Computed values

Crystal & Space group & System & Method & Variation of the optical absorption onset with polarisation [eV] & Optical absorption coefficient α at 589 nm [per μm] & Photovoltaic efficiency limit for an absorber thickness of 500 nm [%] & Independent-particle electronic dielectric constant & ν$_{d}$ \\
\hline
Mg$_{3}$NF$_{3}$ & #221 & gap: HSE06, wavelength: 589, thickness: 500 & r2SCAN with independent particles and HSE06's gap & 0.00 & 0.00 & 0.0 & 2.55 & 51.6 \\